* gas-phase reaction Hf(CH3)2Cp2 + cyclo[OSiH2OSiH2OSiH2OSiH2] → Hf(OSiH2OSiH2OSiH2OSiH2CH3)(CH3)Cp2, second reactant: a molecular model of a siloxane ring of four Si; surface modeled: silica: transition-state theory with Eckart tunneling on ωB97M-V//ωB97X-D3(BJ) (remark: not checked against measurements) log10 of the high-pressure-limit rate constant (cm³ molecule⁻¹ s⁻¹) at 100 °C -28.2, log10 of the high-pressure-limit rate constant (cm³ molecule⁻¹ s⁻¹) at 200 °C -26.1, log10 of the high-pressure-limit rate constant (cm³ molecule⁻¹ s⁻¹) at 300 °C -24.7, log10 of the high-pressure-limit rate constant (cm³ molecule⁻¹ s⁻¹) at 400 °C -23.6
* formation of SiH(CH₃)₂(N(CH₃)₂) and AlH₂(CH₃) by gas-phase ligand metathesis of Si(CH₃)₃(N(CH₃)₂) with AlH₃: transition-state theory with Eckart tunneling on PW6B95-D3(BJ)//ωB97X-D3(BJ) (remark: not checked against measurements) log10 of the high-pressure-limit rate constant (cm³ molecule⁻¹ s⁻¹) at 100 °C -24.0, log10 of the high-pressure-limit rate constant (cm³ molecule⁻¹ s⁻¹) at 200 °C -22.2, log10 of the high-pressure-limit rate constant (cm³ molecule⁻¹ s⁻¹) at 300 °C -21.0, log10 of the high-pressure-limit rate constant (cm³ molecule⁻¹ s⁻¹) at 400 °C -20.1
* the gas-phase ligand exchange Pt(acac)2 + AlH3 → PtH(acac) + AlH2(acac), acac: acetylacetonate: transition-state theory with Eckart tunneling on ωB97M-V//ωB97X-D3(BJ) (remark: not checked against measurements; a far lower saddle may exist; overstated, as the saddle lies below the reactants) log10 of the high-pressure-limit rate constant (cm³ molecule⁻¹ s⁻¹) at 100 °C -10.5, log10 of the high-pressure-limit rate constant (cm³ molecule⁻¹ s⁻¹) at 200 °C -11.0, log10 of the high-pressure-limit rate constant (cm³ molecule⁻¹ s⁻¹) at 300 °C -11.4, log10 of the high-pressure-limit rate constant (cm³ molecule⁻¹ s⁻¹) at 400 °C -11.6
* oxidative addition reaction MoCl₄ + H₂O → MoH(OH)Cl₄ in the gas phase: transition-state theory with Eckart tunneling on PBE0-D3(BJ)//ωB97X-D3(BJ) (remark: the same calculation in ωB97M-V missed its lab check on rates; needs a change of spin, so may be far slower; may be far slower at low pressure) log10 of the high-pressure-limit rate constant (cm³ molecule⁻¹ s⁻¹) for the singlet pathway at 100 °C -42.5, log10 of the high-pressure-limit rate constant (cm³ molecule⁻¹ s⁻¹) for the singlet pathway at 200 °C -36.4, log10 of the high-pressure-limit rate constant (cm³ molecule⁻¹ s⁻¹) for the singlet pathway at 300 °C -32.4, log10 of the high-pressure-limit rate constant (cm³ molecule⁻¹ s⁻¹) for the singlet pathway at 400 °C -29.5
* bimolecular gas-phase addition step BCl₃ + MoO₂Cl₂ → MoO(BCl₂O)Cl₃: transition-state theory with Eckart tunneling on r²SCAN-D4//ωB97X-D3(BJ) (remark: not checked against measurements; part of the path wasn't followed, so the barrier may be higher; may be far slower at low pressure) log10 of the high-pressure-limit rate constant (cm³ molecule⁻¹ s⁻¹) at 100 °C -15.2, log10 of the high-pressure-limit rate constant (cm³ molecule⁻¹ s⁻¹) at 200 °C -15.3, log10 of the high-pressure-limit rate constant (cm³ molecule⁻¹ s⁻¹) at 300 °C -15.2, log10 of the high-pressure-limit rate constant (cm³ molecule⁻¹ s⁻¹) at 400 °C -15.2
* the gas-phase silylation Al(CH3)3 + SiH4 → Al(SiH3)(CH3)2 + CH4: transition-state theory with Eckart tunneling on PW6B95-D3(BJ)//ωB97X-D3(BJ) (remark: not checked against measurements) log10 of the high-pressure-limit rate constant (cm³ molecule⁻¹ s⁻¹) at 100 °C -29.5, log10 of the high-pressure-limit rate constant (cm³ molecule⁻¹ s⁻¹) at 200 °C -26.1, log10 of the high-pressure-limit rate constant (cm³ molecule⁻¹ s⁻¹) at 300 °C -23.7, log10 of the high-pressure-limit rate constant (cm³ molecule⁻¹ s⁻¹) at 400 °C -21.9
* gas-phase abstraction Co(acac)2 + H → Co(CH3C(O)CHC(CH2)O)(acac) + H2, acac: acetylacetonate: transition-state theory with Eckart tunneling on ωB97M-V//ωB97X-D3(BJ) (remark: not checked against measurements) log10 of the high-pressure-limit rate constant (cm³ molecule⁻¹ s⁻¹) at 100 °C -14.4, log10 of the high-pressure-limit rate constant (cm³ molecule⁻¹ s⁻¹) at 200 °C -13.6, log10 of the high-pressure-limit rate constant (cm³ molecule⁻¹ s⁻¹) at 300 °C -13.0, log10 of the high-pressure-limit rate constant (cm³ molecule⁻¹ s⁻¹) at 400 °C -12.6
* the gas-phase abstraction Ir(MeCp)(chd) + H → Ir(cyclo[C(CH2)CHCHCHCH])(chd) + H2, chd: 1,3-cyclohexadiene: transition-state theory with Eckart tunneling on ωB97M-V//ωB97X-D3(BJ) (remark: not checked against measurements) log10 of the high-pressure-limit rate constant (cm³ molecule⁻¹ s⁻¹) at 100 °C -15.2, log10 of the high-pressure-limit rate constant (cm³ molecule⁻¹ s⁻¹) at 200 °C -14.4, log10 of the high-pressure-limit rate constant (cm³ molecule⁻¹ s⁻¹) at 300 °C -13.8, log10 of the high-pressure-limit rate constant (cm³ molecule⁻¹ s⁻¹) at 400 °C -13.3
* gas-phase oxidative addition Ru(Me-amd)2(CO) + HCl → RuH(Me-amd)2Cl(CO), Me-amd: N,N'-dimethylacetamidinate: transition-state theory with Eckart tunneling on PW6B95-D3(BJ)//ωB97X-D3(BJ) (remark: the same calculation in ωB97M-V missed its lab check on rates; part of the path wasn't followed, so the barrier may be higher; one step's saddle wasn't found in DFT; overstated, as the saddle lies below the reactants; may be far slower at low pressure) log10 of the high-pressure-limit rate constant (cm³ molecule⁻¹ s⁻¹) at 100 °C -11.4, log10 of the high-pressure-limit rate constant (cm³ molecule⁻¹ s⁻¹) at 200 °C -11.7, log10 of the high-pressure-limit rate constant (cm³ molecule⁻¹ s⁻¹) at 300 °C -11.9, log10 of the high-pressure-limit rate constant (cm³ molecule⁻¹ s⁻¹) at 400 °C -12.0
* gas-phase formation of SiH₃SiHCl₂ and H₂ from SiH₂Cl₂ and SiH₄ by silylation: transition-state theory with Eckart tunneling on PW6B95-D3(BJ)//ωB97X-D3(BJ) (remark: not checked against measurements) log10 of the high-pressure-limit rate constant (cm³ molecule⁻¹ s⁻¹) at 100 °C -49.5, log10 of the high-pressure-limit rate constant (cm³ molecule⁻¹ s⁻¹) at 200 °C -41.8, log10 of the high-pressure-limit rate constant (cm³ molecule⁻¹ s⁻¹) at 300 °C -36.7, log10 of the high-pressure-limit rate constant (cm³ molecule⁻¹ s⁻¹) at 400 °C -33.1
* gas-phase formation of Si₂H₆ and HI from SiH₃I and SiH₄ by silylation: transition-state theory with Eckart tunneling on PBE0-D3(BJ)//ωB97X-D3(BJ) (remark: not checked against measurements) log10 of the high-pressure-limit rate constant (cm³ molecule⁻¹ s⁻¹) at 100 °C -39.1, log10 of the high-pressure-limit rate constant (cm³ molecule⁻¹ s⁻¹) at 200 °C -33.4, log10 of the high-pressure-limit rate constant (cm³ molecule⁻¹ s⁻¹) at 300 °C -29.6, log10 of the high-pressure-limit rate constant (cm³ molecule⁻¹ s⁻¹) at 400 °C -26.9
* the gas-phase ligand exchange MoOCl4 + Al(CH3)3 → MoO(CH3)Cl3 + Al(CH3)2Cl: transition-state theory with Eckart tunneling on PBE0-D3(BJ)//ωB97X-D3(BJ) (remark: not checked against measurements; overstated, as the saddle lies below the reactants) log10 of the high-pressure-limit rate constant (cm³ molecule⁻¹ s⁻¹) at 100 °C -10.7, log10 of the high-pressure-limit rate constant (cm³ molecule⁻¹ s⁻¹) at 200 °C -11.7, log10 of the high-pressure-limit rate constant (cm³ molecule⁻¹ s⁻¹) at 300 °C -12.3, log10 of the high-pressure-limit rate constant (cm³ molecule⁻¹ s⁻¹) at 400 °C -12.7
* gas-phase reaction MoOCl4 + Si(OH)(OSiH3)3 → MoO(OSi(OSiH3)3)Cl3 + HCl, second reactant: a molecular model of a lone silanol; surface modeled: silica: transition-state theory with Eckart tunneling on ωB97M-V//ωB97X-D3(BJ) (remark: not checked against measurements) log10 of the high-pressure-limit rate constant (cm³ molecule⁻¹ s⁻¹) at 100 °C -17.7, log10 of the high-pressure-limit rate constant (cm³ molecule⁻¹ s⁻¹) at 200 °C -17.5, log10 of the high-pressure-limit rate constant (cm³ molecule⁻¹ s⁻¹) at 300 °C -17.4, log10 of the high-pressure-limit rate constant (cm³ molecule⁻¹ s⁻¹) at 400 °C -17.2
* oxidative addition reaction Ni(CO)₃ + HI → NiHI(CO)₃ in the gas phase: transition-state theory with Eckart tunneling on CCSD(T)//ωB97X-D3(BJ) (remark: the same calculation in ωB97M-V missed its lab check on rates; one step's saddle wasn't found in DFT; may be far slower at low pressure; its basis overbinds saddles with such heavy atoms, so the barrier is probably too low) log10 of the high-pressure-limit rate constant (cm³ molecule⁻¹ s⁻¹) at 100 °C -13.1, log10 of the high-pressure-limit rate constant (cm³ molecule⁻¹ s⁻¹) at 200 °C -13.1, log10 of the high-pressure-limit rate constant (cm³ molecule⁻¹ s⁻¹) at 300 °C -13.1, log10 of the high-pressure-limit rate constant (cm³ molecule⁻¹ s⁻¹) at 400 °C -13.1
* gas-phase reaction Hf(CH3O)3Cp + cyclo[NHSiH2NHSiH2] → Hf(cyclo[NSiH2NHSiH2])(CH3O)2Cp + CH3OH, second reactant: a molecular model of a silazane ring of two Si; surface modeled: silicon nitride: transition-state theory with Eckart tunneling on r²SCAN-D4//ωB97X-D3(BJ) (remark: not checked against measurements; a structure keeps a stray imaginary mode) log10 of the high-pressure-limit rate constant (cm³ molecule⁻¹ s⁻¹) at 100 °C -21.3, log10 of the high-pressure-limit rate constant (cm³ molecule⁻¹ s⁻¹) at 200 °C -20.2, log10 of the high-pressure-limit rate constant (cm³ molecule⁻¹ s⁻¹) at 300 °C -19.5, log10 of the high-pressure-limit rate constant (cm³ molecule⁻¹ s⁻¹) at 400 °C -19.0
* the gas-phase oxidative addition Ru(C6H6) + CH3OH → RuH(C6H6)(CH3O): transition-state theory with Eckart tunneling on PBE0-D3(BJ)//ωB97X-D3(BJ) (ωB97X-V for some structures) (remark: the same calculation in ωB97M-V missed its lab check on rates; needs a change of spin, so may be far slower; may be far slower at low pressure) log10 of the high-pressure-limit rate constant (cm³ molecule⁻¹ s⁻¹) for the singlet pathway at 100 °C -15.1, log10 of the high-pressure-limit rate constant (cm³ molecule⁻¹ s⁻¹) for the singlet pathway at 200 °C -15.0, log10 of the high-pressure-limit rate constant (cm³ molecule⁻¹ s⁻¹) for the singlet pathway at 300 °C -14.9, log10 of the high-pressure-limit rate constant (cm³ molecule⁻¹ s⁻¹) for the singlet pathway at 400 °C -14.9
* gas-phase conversion of AlF₃ to AlClF₂ via protonolysis by HCl with release of HF: transition-state theory with Eckart tunneling on PW6B95-D3(BJ)//ωB97X-D3(BJ) (remark: the same calculation in ωB97M-V missed its lab check on rates; in ωB97M-V at 300 °C it's limited by the products' separation, so only an upper bound; overstated, as the saddle lies below the reactants) log10 of the high-pressure-limit rate constant (cm³ molecule⁻¹ s⁻¹) at 100 °C -12.1, log10 of the high-pressure-limit rate constant (cm³ molecule⁻¹ s⁻¹) at 200 °C -11.4, log10 of the high-pressure-limit rate constant (cm³ molecule⁻¹ s⁻¹) at 300 °C -11.2, log10 of the high-pressure-limit rate constant (cm³ molecule⁻¹ s⁻¹) at 400 °C -11.2
* bimolecular gas-phase abstraction step CH₃ + BBr₃ → CH₃Br + BBr₂: transition-state theory with Eckart tunneling on r²SCAN-D4//ωB97X-D3(BJ) log10 of the high-pressure-limit rate constant (cm³ molecule⁻¹ s⁻¹) at 100 °C -26.6, log10 of the high-pressure-limit rate constant (cm³ molecule⁻¹ s⁻¹) at 200 °C -23.6, log10 of the high-pressure-limit rate constant (cm³ molecule⁻¹ s⁻¹) at 300 °C -21.7, log10 of the high-pressure-limit rate constant (cm³ molecule⁻¹ s⁻¹) at 400 °C -20.4
* gas-phase reaction Al(CH3)3 + SiH3NHSiH3 → Al(N(SiH3)2)(CH3)2 + CH4, second reactant: a molecular model of an imide bridge; surface modeled: silicon nitride: transition-state theory with Eckart tunneling on r²SCAN-D4//ωB97X-D3(BJ) (remark: not checked against measurements) log10 of the high-pressure-limit rate constant (cm³ molecule⁻¹ s⁻¹) at 100 °C -15.2, log10 of the high-pressure-limit rate constant (cm³ molecule⁻¹ s⁻¹) at 200 °C -15.2, log10 of the high-pressure-limit rate constant (cm³ molecule⁻¹ s⁻¹) at 300 °C -15.2, log10 of the high-pressure-limit rate constant (cm³ molecule⁻¹ s⁻¹) at 400 °C -15.1
* oxidative addition reaction RhCl(PF₃) + H₂O → RhH(OH)Cl(PF₃) in the gas phase: transition-state theory with Eckart tunneling on CCSD(T)//ωB97X-D3(BJ) (remark: the same calculation in ωB97M-V missed its lab check on rates; needs a change of spin, so may be far slower; may be far slower at low pressure; its basis overbinds saddles with such heavy atoms, so the barrier is probably too low) log10 of the high-pressure-limit rate constant (cm³ molecule⁻¹ s⁻¹) for the singlet pathway at 100 °C -14.2, log10 of the high-pressure-limit rate constant (cm³ molecule⁻¹ s⁻¹) for the singlet pathway at 200 °C -14.1, log10 of the high-pressure-limit rate constant (cm³ molecule⁻¹ s⁻¹) for the singlet pathway at 300 °C -14.0, log10 of the high-pressure-limit rate constant (cm³ molecule⁻¹ s⁻¹) for the singlet pathway at 400 °C -13.9
* gas-phase oxidative addition IrCp(CO) + CH4 → IrH(CH3)Cp(CO): transition-state theory with Eckart tunneling on r²SCAN-D4//ωB97X-D3(BJ) (remark: the same calculation in ωB97M-V missed its lab check on rates; needs a change of spin, so may be far slower; may be far slower at low pressure; a path in another spin may be far faster; strong spin-orbit coupling is left out) log10 of the triplet-channel high-pressure limiting rate coefficient in cm³ molecule⁻¹ s⁻¹ at 100 °C -29.9, log10 of the triplet-channel high-pressure limiting rate coefficient in cm³ molecule⁻¹ s⁻¹ at 200 °C -26.1, log10 of the triplet-channel high-pressure limiting rate coefficient in cm³ molecule⁻¹ s⁻¹ at 300 °C -23.6, log10 of the triplet-channel high-pressure limiting rate coefficient in cm³ molecule⁻¹ s⁻¹ at 400 °C -21.8
* bimolecular gas-phase addition step N₂H₄ + MoOCl₄ → Mo(NH₂NH)(OH)Cl₄: transition-state theory with Eckart tunneling on PBE0-D3(BJ)//ωB97X-D3(BJ) (remark: not checked against measurements; may be far slower at low pressure) log10 of the high-pressure-limit rate constant (cm³ molecule⁻¹ s⁻¹) at 100 °C -19.9, log10 of the high-pressure-limit rate constant (cm³ molecule⁻¹ s⁻¹) at 200 °C -19.0, log10 of the high-pressure-limit rate constant (cm³ molecule⁻¹ s⁻¹) at 300 °C -18.4, log10 of the high-pressure-limit rate constant (cm³ molecule⁻¹ s⁻¹) at 400 °C -17.8
* gas-phase reaction WCl5 + B(OH)(OSiH3)2 → W(OB(OSiH3)2)Cl4 + HCl, second reactant: a molecular model of boron's hydroxyl; surface modeled: silica: transition-state theory with Eckart tunneling on r²SCAN-D4//ωB97X-D3(BJ) (remark: not checked against measurements; strong spin-orbit coupling is left out) log10 of the high-pressure-limit rate constant (cm³ molecule⁻¹ s⁻¹) at 100 °C -16.6, log10 of the high-pressure-limit rate constant (cm³ molecule⁻¹ s⁻¹) at 200 °C -16.4, log10 of the high-pressure-limit rate constant (cm³ molecule⁻¹ s⁻¹) at 300 °C -16.2, log10 of the high-pressure-limit rate constant (cm³ molecule⁻¹ s⁻¹) at 400 °C -16.1
* gas-phase formation of Hf(SiH₃)F₃ and HF from HfF₄ and SiH₄ by silylation: transition-state theory with Eckart tunneling on PW6B95-D3(BJ)//ωB97X-D3(BJ) (remark: not checked against measurements) log10 of the high-pressure-limit rate constant (cm³ molecule⁻¹ s⁻¹) at 100 °C -40.1, log10 of the high-pressure-limit rate constant (cm³ molecule⁻¹ s⁻¹) at 200 °C -34.1, log10 of the high-pressure-limit rate constant (cm³ molecule⁻¹ s⁻¹) at 300 °C -30.2, log10 of the high-pressure-limit rate constant (cm³ molecule⁻¹ s⁻¹) at 400 °C -27.4
* protolysis reaction TaCl₅(g) + CH₃CH(CH₃)OH(g) → Ta(CH₃CH(CH₃)O)Cl₄(g) + HCl(g): transition-state theory with Eckart tunneling on PBE0-D3(BJ)//ωB97X-D3(BJ) (remark: the same calculation in ωB97M-V missed its lab check on rates; overstated, as the saddle lies below the reactants) log10 of the high-pressure-limit rate constant (cm³ molecule⁻¹ s⁻¹) at 100 °C -13.0, log10 of the high-pressure-limit rate constant (cm³ molecule⁻¹ s⁻¹) at 200 °C -13.5, log10 of the high-pressure-limit rate constant (cm³ molecule⁻¹ s⁻¹) at 300 °C -13.8, log10 of the high-pressure-limit rate constant (cm³ molecule⁻¹ s⁻¹) at 400 °C -13.9
* gas-phase formation of Nb(CH₃O)₄(SiH₃) and SiH₃OCH₃ from Nb(CH₃O)₅ and Si₂H₆ by silylation: transition-state theory with Eckart tunneling on PW6B95-D3(BJ)//ωB97X-D3(BJ) (remark: not checked against measurements) log10 of the high-pressure-limit rate constant (cm³ molecule⁻¹ s⁻¹) at 100 °C -25.4, log10 of the high-pressure-limit rate constant (cm³ molecule⁻¹ s⁻¹) at 200 °C -23.4, log10 of the high-pressure-limit rate constant (cm³ molecule⁻¹ s⁻¹) at 300 °C -22.0, log10 of the high-pressure-limit rate constant (cm³ molecule⁻¹ s⁻¹) at 400 °C -21.0
* the gas-phase ligand exchange GaF3 + Si2H6 → GaHF2 + SiH3SiH2F: transition-state theory with Eckart tunneling on CCSD(T)//ωB97X-D3(BJ) (remark: not checked against measurements; overstated, as the saddle lies below the reactants; its basis overbinds saddles with such heavy atoms, so the barrier is probably too low) log10 of the high-pressure-limit rate constant (cm³ molecule⁻¹ s⁻¹) at 100 °C -15.6, log10 of the high-pressure-limit rate constant (cm³ molecule⁻¹ s⁻¹) at 200 °C -15.2, log10 of the high-pressure-limit rate constant (cm³ molecule⁻¹ s⁻¹) at 300 °C -15.0, log10 of the high-pressure-limit rate constant (cm³ molecule⁻¹ s⁻¹) at 400 °C -14.8
* gas-phase silylation Ta((CH3)3CN)(N(CH3)2)3 + SiH4 → Ta((CH3)3CN)(N(CH3)2)2(SiH3) + HN(CH3)2: transition-state theory with Eckart tunneling on PBE0-D3(BJ)//ωB97X-D3(BJ) (remark: not checked against measurements) log10 of the high-pressure-limit rate constant (cm³ molecule⁻¹ s⁻¹) at 100 °C -27.0, log10 of the high-pressure-limit rate constant (cm³ molecule⁻¹ s⁻¹) at 200 °C -23.9, log10 of the high-pressure-limit rate constant (cm³ molecule⁻¹ s⁻¹) at 300 °C -21.9, log10 of the high-pressure-limit rate constant (cm³ molecule⁻¹ s⁻¹) at 400 °C -20.4
* oxidative addition reaction Ni(CO)₃ + Si₂H₆ → Ni(SiH₃)₂(CO)₃ in the gas phase: transition-state theory with Eckart tunneling on PBE0-D3(BJ)//ωB97X-D3(BJ) (remark: the same calculation in ωB97M-V missed its lab check on rates; may be far slower at low pressure) log10 of the high-pressure-limit rate constant (cm³ molecule⁻¹ s⁻¹) at 100 °C -15.2, log10 of the high-pressure-limit rate constant (cm³ molecule⁻¹ s⁻¹) at 200 °C -14.9, log10 of the high-pressure-limit rate constant (cm³ molecule⁻¹ s⁻¹) at 300 °C -14.7, log10 of the high-pressure-limit rate constant (cm³ molecule⁻¹ s⁻¹) at 400 °C -14.5
* the gas-phase reaction Hf(CH3O)3Cp + SiF(OH)(OSiH3)2 → Hf(OSiF(OSiH3)2)(CH3O)3 + CpH, second reactant: a molecular model of a silanol beside a fluoride; surface modeled: silica: transition-state theory with Eckart tunneling on ωB97M-V//ωB97X-D3(BJ) (remark: not checked against measurements) log10 of the high-pressure-limit rate constant (cm³ molecule⁻¹ s⁻¹) at 100 °C -21.8, log10 of the high-pressure-limit rate constant (cm³ molecule⁻¹ s⁻¹) at 200 °C -21.2, log10 of the high-pressure-limit rate constant (cm³ molecule⁻¹ s⁻¹) at 300 °C -20.7, log10 of the high-pressure-limit rate constant (cm³ molecule⁻¹ s⁻¹) at 400 °C -20.3
* gas-phase conversion of GeH₄ to GeH₃Cl via protonolysis by HCl with release of H₂: transition-state theory with Eckart tunneling on PW6B95-D3(BJ)//ωB97X-D3(BJ) (remark: the same calculation in ωB97M-V missed its lab check on rates) log10 of the high-pressure-limit rate constant (cm³ molecule⁻¹ s⁻¹) at 100 °C -34.4, log10 of the high-pressure-limit rate constant (cm³ molecule⁻¹ s⁻¹) at 200 °C -29.6, log10 of the high-pressure-limit rate constant (cm³ molecule⁻¹ s⁻¹) at 300 °C -26.4, log10 of the high-pressure-limit rate constant (cm³ molecule⁻¹ s⁻¹) at 400 °C -24.1
* gas-phase reaction Si(CH3)3(N(CH3)2) + Si(NH2)(OSiH3)3 → Si(CH3)3(NHSi(OSiH3)3) + HN(CH3)2, second reactant: a molecular model of an amino group on oxide; surface modeled: silicon oxynitride: transition-state theory with Eckart tunneling on r²SCAN-D4//ωB97X-D3(BJ) (remark: not checked against measurements) log10 of the high-pressure-limit rate constant (cm³ molecule⁻¹ s⁻¹) at 100 °C -31.7, log10 of the high-pressure-limit rate constant (cm³ molecule⁻¹ s⁻¹) at 200 °C -28.8, log10 of the high-pressure-limit rate constant (cm³ molecule⁻¹ s⁻¹) at 300 °C -26.9, log10 of the high-pressure-limit rate constant (cm³ molecule⁻¹ s⁻¹) at 400 °C -25.5